Formula  Space group  System  Functional  Remark  Result
alpha-Al2O3  -  hafnium-chlorine pair (HfAl–ClO), charge +1, spin 1/2, about C1 symmetry, nucleus: Hf with 5 O at 2.00 to 2.22 Å and 1 Cl at 2.37 Å, part of the defect and with the most spin  HSE06  -  spin density integrated over the atom's Voronoi cell 0.630 electrons; atomic s spin population ρs (PAW sphere) 0.004 electrons; PAW-sphere p spin population of the atom 0.005 electrons; d-orbital spin population in the atom's PAW sphere 0.600 electrons
4H-SiC  P63mc  Nb on Si's site, 4H polytype, charge 0, spin 1/2, on the quasi-cubic site of Si, about C1 symmetry, nucleus: Si with 4 C at 1.85 to 1.89 Å, 3.11 Å from the atom with the most spin  r2SCAN on HSE06 geometries  not fully relaxed  spin density integrated over the atom's Voronoi cell 0.014 electrons
cubic diamond (C)  -  substitutional sodium dopant (NaC), charge 0, spin 3/2, about Td symmetry, nucleus: C with 4 C at 1.52 to 1.54 Å, 3.67 Å from the atom with the most spin, mean of 12 alike  r2SCAN on HSE06 geometries  -  spin density integrated over the atom's Voronoi cell 0.010 electrons
m-HfO2  -  tungsten-strontium pair (WHf–SrHf), charge +1, spin 1/2, about C1 symmetry, nucleus: Hf with 7 O at 2.04 to 2.27 Å, 3.89 Å from the atom with the most spin  HSE06  this charge is never the stable one  spin density integrated over the atom's Voronoi cell 0.005 electrons; PAW-sphere p spin population of the atom 0.001 electrons; d-orbital spin population in the atom's PAW sphere 0.003 electrons
monoclinic ZrO2  -  magnesium-chlorine pair (MgZr–ClO), charge -2, spin 1/2, on the O site with 3 Zr at a mean 2.09 Å, about C1 symmetry, nucleus: Zr with 7 O at 2.07 to 2.27 Å, 3.18 Å from the atom with the most spin  DD-PBE0 on HSE06 geometries  -  spin density integrated over the atom's Voronoi cell 0.177 electrons
zinc-blende Si0.5Ge0.5  F-43m  fluorine-boron pair (F_i–B_Si), an ordered alloy, charge -1, spin 1/2, about C3v symmetry, nucleus: Si with 4 Ge at 2.39 to 2.40 Å, 5.55 Å from the atom with the most spin, mean of 3 alike  PBEsol on HSE06 geometries  this charge is never the stable one; probably depends on the cell's size  spin density integrated over the atom's Voronoi cell 0.022 electrons
hexagonal La2O3  P-3m1  Ge on La's site next to a vacancy of O, charge 0, spin 1/2, on the O site with 4 La at a mean 2.39 Å, about Cs symmetry, nucleus: La with 7 O at 2.40 to 2.74 Å, 5.59 Å from the atom with the most spin  r2SCAN on HSE06 geometries  this charge is never the stable one  spin density integrated over the atom's Voronoi cell 0.003 electrons
rutile SnO2  -  tin-site indium (InSn), charge +1, spin 1, about C2v symmetry, nucleus: Sn with 6 O at 2.05 to 2.08 Å, 4.79 Å from the atom with the most spin, mean of 4 alike  PBEsol on HSE06 geometries  not a gapped ground state in this method  spin density integrated over the atom's Voronoi cell -0.001 electrons
ordered Hf0.5Zr0.5O2  Pc  oxygen-tungsten pair (O_i–W_Hf), polar orthorhombic phase, Hf and Zr in alternate (001) planes, charge +1, spin 1/2, about C1 symmetry, nucleus: O with 1 W at 1.91 Å, 1 O at 1.97 Å, 1 Hf at 2.18 Å and 1 Zr at 2.46 Å, part of the defect, 1.97 Å from the atom with the most spin  r2SCAN on HSE06 geometries  this charge is never the stable one  spin density integrated over the atom's Voronoi cell 0.359 electrons
diamond cubic Si  Fd-3m  magnesium at an interstitial site (Mg_i), charge +1, spin 1/2, about Td symmetry, nucleus: Si with 4 Si at 2.36 to 2.43 Å and 1 Mg at 2.78 Å, 2.78 Å from the atom with the most spin, mean of 6 alike  r2SCAN on HSE06 geometries  probably depends on the cell's size; sensitive to the k-mesh  spin density integrated over the atom's Voronoi cell 0.008 electrons
cubic Y2O3  Ia-3  oxygen-oxygen pair (O_i–O_i), charge -1, spin 1/2, about C1 symmetry, nucleus: Y with 7 O at 2.26 to 2.36 Å, 2.26 Å from the atom with the most spin  PBEsol on HSE06 geometries  this charge is never the stable one  spin density integrated over the atom's Voronoi cell -0.005 electrons
α-quartz SiO2  P3221  lithium-boron pair (Li_i–B_Si), charge +1, spin 1/2, about C1 symmetry, nucleus: Si with 4 O at 1.59 to 1.67 Å, 1.67 Å from the atom with the most spin  PBEsol on HSE06 geometries  -  spin density integrated over the atom's Voronoi cell -0.010 electrons
zinc-blende GaP  F-43m  sulfur-nitrogen pair (SP–NP), charge 0, spin 1/2, about Cs symmetry, nucleus: P with 4 Ga at 2.35 to 2.43 Å, 2.43 Å from the atom with the most spin, mean of 2 alike  HSE06  this charge is never the stable one  spin density integrated over the atom's Voronoi cell 0.046 electrons; atomic s spin population ρs (PAW sphere) 0.005 electrons; PAW-sphere p spin population of the atom 0.017 electrons; d-orbital spin population in the atom's PAW sphere 0.002 electrons